formula & symmetry & method & remark & energy of formation [eV/atom] \\
\hline
Ta$_2$VCo$_2$Cu & No. 12 & HSE06 & - & 0.15 \\
KGaO2 & Pna21 & r2SCAN & - & -2.04 \\
RbBaSb & No. 216 & RPA@r²SCAN & - & -0.87 \\
Mg$_3$ZnS$_4$ & No. 65 & LDA & doubtful: it includes the strain energy of another functional's geometry & -1.34 \\